{"formula": "Zr3Cr2C2N3", "sg": "R3m", "xc": "PBEsol", "density of states within about 0.2 eV of the Fermi level [states/eV per atom]": 0.430, "spin polarisation near the Fermi level [%]": 27.06, "largest spin moment on one atom [μB]": 2.236}
{"formula": "PtAg3Cu4", "sg": "Pmm2", "case": "+1.5% equibiaxial strain in (010), other strain components zero", "xc": "r2SCAN", "mean distance to the nearest neighbour [Å]": 2.668, "shortest distance from Pt to its first shell of neighbours [Å]": 2.640, "longest distance from Pt to its first shell of neighbours [Å]": 2.865}
{"formula": "SrRhNiBiSb", "sg": "P4/nmm", "case": "+4.5% shear strain between [100] and [001]", "xc": "MACE-MPA-0 (machine-learned potential)", "energy relative to the unstrained cell [meV/atom]": 3.354, "shear stress [GPa]": 1.139}
{"formula": "Nb5Si3", "sg": "P63/mcm", "xc": "mBEEF", "reflectance at 589 nm [%]": 57.70, "refractive index at 589 nm": 3.755, "extinction coefficient at 589 nm": 3.591, "refractive index at 193 nm": 2.009, "extinction coefficient at 193 nm": 2.269}
{"formula": "Pt7Co", "sg": "Fm-3m", "case": "same cell size and shape as Ru7Co", "xc": "r2SCAN", "magnetic moment [μB/atom]": 0.50}
{"formula": "BaAgGa6", "sg": "P4/mmm", "xc": "r2SCAN", "shear modulus (Hill average) [GPa]": 22.85, "Young's modulus (Hill average) [GPa]": 60.87, "elastic constant C11 [GPa]": 87.31, "elastic constant C12 [GPa]": 45.94, "elastic constant C13 [GPa]": 40.43, "elastic constant C33 [GPa]": 118.6}
{"formula": "C11H15CuCl2N2O2", "sg": "P1", "xc": "rVV10", "remark": "doubtful: the cell isn't fully relaxed", "hole mass (harmonic mean over directions) [m_e]": 3.323}
{"formula": "Heusler TiCo2Sn", "sg": "Fm-3m", "case": "-1.5% biaxial strain in the (110) plane", "xc": "LDA", "remark": "doubtful", "energy relative to the unstrained cell [meV/atom]": 6.814, "mean in-plane stress, positive in tension [GPa]": -4.867}
{"formula": "Hf5TaVC3", "sg": "P3m1", "case": "at 1.5 GPa", "xc": "WC", "density of states within about 0.2 eV of the Fermi level [states/eV per atom]": 0.637, "spin polarisation near the Fermi level [%]": 4.14, "largest spin moment on one atom [μB]": 1.028}
{"formula": "Ag2CdSiSe3Te", "sg": "Cm", "case": "under an applied pressure of 1 GPa", "xc": "r2SCAN", "volume [Å³/atom]": 26.5}
{"formula": "Ta5S8", "sg": "C2/m", "case": "at 3 GPa", "xc": "rev-vdW-DF2", "volume [Å³/atom]": 17.3}
{"formula": "C14H12F4At2N2", "sg": "P21/c", "xc": "r²SCAN+D3(BJ)", "remark": "doubtful: two programs disagree under rVV10", "electron effective mass [m_e]": 2.91}